Computed values

| formula | symmetry | case | method | result |
|---|---|---|---|---|
| MgLaIr$_{2}$Ge$_{2}$ | P-3m1 | (10-10) slab, film thickness 11.2 Å | GGA-PBEsol | average nearest-neighbor distance ⟨d$_{NN}$⟩ 2.583 Å; extent of the slab's atomic coordinates along the surface normal 10.02 Å; closest atom–atom distance 2.325 Å |
| La$_{2}$AuCu | - | (110) slab, ~8 Å thick, indexed on the ordered crystal's axes, outermost Au replaced by Hg | GGA-PBEsol | average nearest-neighbor distance ⟨d$_{NN}$⟩ 2.813 Å; out-of-plane distance between the outermost atoms 6.582 Å; nearest-neighbor distance between a substituted site and the rest of the film 2.583 Å |
| BaZrN2 | P4/nmm | (100) surface, 4.1 Å film | HSE | average nearest-neighbor distance ⟨d$_{NN}$⟩ 2.143 Å; extent of the slab's atomic coordinates along the surface normal 2.442 Å; closest atom–atom distance 1.980 Å |
| magnesium iodide | R-3m | 2D slab, 1 monolayer | HSE06+D3 | average nearest-neighbor distance ⟨d$_{NN}$⟩ 2.919 Å; out-of-plane distance between the outermost atoms 3.324 Å; lattice parameter along the a axis 4.157 Å |
| Sc$_{2}$In$_{2}$GaN$_{5}$ | Immm | (010) slab, film thickness 6.8 Å | HSE | average nearest-neighbor distance ⟨d$_{NN}$⟩ 2.194 Å; extent of the slab's atomic coordinates along the surface normal 4.648 Å; closest atom–atom distance 2.131 Å |
| ordered Hf$_{0.5}$Zr$_{0.5}$Zn$_{2}$ | Immm | (100) slab, film thickness 6.4 Å | r²SCAN | average nearest-neighbor distance ⟨d$_{NN}$⟩ 2.639 Å; extent of the slab's atomic coordinates along the surface normal 4.452 Å; closest atom–atom distance 2.517 Å |
| Mo2AsS2 | P21/m | (010) surface, 4.7 Å film | r²SCAN | average nearest-neighbor distance ⟨d$_{NN}$⟩ 2.346 Å; extent of the slab's atomic coordinates along the surface normal 4.198 Å; closest atom–atom distance 2.281 Å |
| Ir$_{5}$Pd | P-3m1 | (10-10) slab, film thickness 4.7 Å | r²SCAN | average nearest-neighbor distance ⟨d$_{NN}$⟩ 2.580 Å; extent of the slab's atomic coordinates along the surface normal 3.351 Å; closest atom–atom distance 2.548 Å |
| Cr$_{2}$NbMoN$_{4}$ | P3m1 | (11-20) slab, film thickness 4.2 Å | GGA-PBEsol | average nearest-neighbor distance ⟨d$_{NN}$⟩ 1.961 Å; extent of the slab's atomic coordinates along the surface normal 2.768 Å; closest atom–atom distance 1.830 Å |
| Nb$_{6}$Cu$_{7}$ | R-3m | (10-11) slab, film thickness 8.4 Å | r²SCAN | average nearest-neighbor distance ⟨d$_{NN}$⟩ 2.528 Å; extent of the slab's atomic coordinates along the surface normal 7.614 Å; closest atom–atom distance 2.436 Å |
| Au$_{5}$CuSn$_{6}$ | P-31m | (11-20) slab, film thickness 7.4 Å | r²SCAN | average nearest-neighbor distance ⟨d$_{NN}$⟩ 2.716 Å; extent of the slab's atomic coordinates along the surface normal 5.980 Å; closest atom–atom distance 2.658 Å |
| MoPd$_{3}$ | I4/mmm | (100) slab, film thickness 5.7 Å | r²SCAN | average nearest-neighbor distance ⟨d$_{NN}$⟩ 2.672 Å; extent of the slab's atomic coordinates along the surface normal 3.875 Å; closest atom–atom distance 2.638 Å |
| NdRh2B2C(100) surface | I4/mmm | 3.8 Å thick | GGA-PBEsol | average nearest-neighbor distance ⟨d$_{NN}$⟩ 1.840 Å; extent of the slab's atomic coordinates along the surface normal 1.884 Å; closest atom–atom distance 1.473 Å |
| Hf3Zr2S8Te2 | Cm | sheet, 2 layers | HSE06+D3 | average nearest-neighbor distance ⟨d$_{NN}$⟩ 2.572 Å; out-of-plane distance between the outermost atoms 10.45 Å; average interlayer distance d 6.385 Å |
| K$_{2}$CuVS$_{4}$ | Fddd | (100) slab, film thickness 5.3 Å | r²SCAN | average nearest-neighbor distance ⟨d$_{NN}$⟩ 2.402 Å; extent of the slab's atomic coordinates along the surface normal 6.870 Å; closest atom–atom distance 2.108 Å |
| RuPtNi$_{2}$ | I-4m2 | (100) slab, film thickness 7.3 Å | r²SCAN | average nearest-neighbor distance ⟨d$_{NN}$⟩ 2.507 Å; extent of the slab's atomic coordinates along the surface normal 5.379 Å; closest atom–atom distance 2.459 Å |